First-principles data

- AgNiTe2 [R-3m], point defect V_Te⁰, 28-atom supercell, elemental reference states: r2SCAN meta-GGA defect formation enthalpy ΔH_f 1.04 eV
- ScCoSn4 [Fmmm], point defect H_i⁰, 24-atom supercell, elemental reference states: r2SCAN meta-GGA defect formation enthalpy ΔH_f 0.30 eV
- Sc3Rh7P4 [C2/m], point defect V_P⁰ (5-fold site), 28-atom supercell, elemental reference states: GAM (remark: doubtful: it includes the strain energy of another functional's geometry) defect formation enthalpy ΔH_f 2.98 eV
- Pd2AuIn [P4/mmm], point defect V_Au⁰, 32-atom supercell, elemental reference states: GGA-PBEsol defect formation enthalpy ΔH_f 1.46 eV
- SrYBS4 [P21/m], point defect S_B⁰, 28-atom supercell, elemental reference states: PET-OMat-S+D3(BJ) (machine-learned potential) defect formation enthalpy ΔH_f 3.41 eV
- Ba8ZnGa2 [P-1], point defect Ga_i⁰, 33-atom supercell, elemental reference states: HSE06 hybrid DFT (remark: doubtful: it includes the strain energy of another functional's geometry) defect formation enthalpy ΔH_f -0.38 eV
- LaPdGeP [P4/nmm], point defect V_La⁰, 32-atom supercell, elemental reference states: rMS-RPBEl (remark: doubtful: it includes the strain energy of another functional's geometry) defect formation enthalpy ΔH_f 5.17 eV
- Mn4SnSb3 [P-6m2], point defect V_Sb⁰ (site 1 of 2), 32-atom supercell, elemental reference states: r2SCAN meta-GGA (remark: doubtful) defect formation enthalpy ΔH_f 2.28 eV
- YNbN2 [Pnma], point defect V_N⁰ (next to 3 Nb and 3 Y), 32-atom supercell, elemental reference states: PET-OMat-S (machine-learned potential) defect formation enthalpy ΔH_f 2.96 eV
- ZnGaBi [F-43m], point defect Zn_Bi⁰, 24-atom supercell, elemental reference states: GGA-PBEsol (remark: doubtful) defect formation enthalpy ΔH_f 0.37 eV
- Au3Ag12In [P4/mmm], point defect V_Ag⁰ (site 5 of 5), 32-atom supercell, elemental reference states: GGA-PBEsol defect formation enthalpy ΔH_f 0.77 eV
- LaRh6Ge4 [P-6m2], point defect N_i⁰, 33-atom supercell, elemental reference states: PET-MAD-S 1.6 (machine-learned potential) defect formation enthalpy ΔH_f 2.05 eV
- TaMo3SSe7 [P3m1], point defect V_Mo⁰ (site 2 of 3), 36-atom supercell, elemental reference states: r²SCAN+D3(BJ) defect formation enthalpy ΔH_f 5.79 eV
- AuAlS2 [R-3m], point defect Ar_i⁰, 64-atom supercell, elemental reference states: HSE06 hybrid DFT (remark: doubtful: it includes the strain energy of another functional's geometry) defect formation enthalpy ΔH_f 3.03 eV
- TiHf2NbO8 [P1], point defect V_Hf⁰ (site 2 of 2), 36-atom supercell, elemental reference states: MACE-MPA-0 (machine-learned potential) defect formation enthalpy ΔH_f 6.71 eV
- TaTi5O12 [C2/m], point defect V_O⁰ (site 2 of 5), 36-atom supercell, elemental reference states: MACE-MPA-0 (machine-learned potential) defect formation enthalpy ΔH_f 5.56 eV